DFT results

reaction W(CO)₂(PH₃)(g) + e⁻ → W(CO)(PH₃)⁺(g) + CO(g) + 2e⁻
functional: ωB97M-V//ωB97X-D3(BJ)
remark: not checked against measurements; unsure, as CCSD(T) disagrees
thermodynamic threshold (T = 0 K): 8.60 eV

dissociative electron attachment to gas-phase BH(NH₂) producing BH⁻ and NH₂
functional: B2GP-PLYP-D3(BJ)//ωB97X-D3(BJ)
remark: not checked against measurements
thermodynamic threshold (T = 0 K): 4.98 eV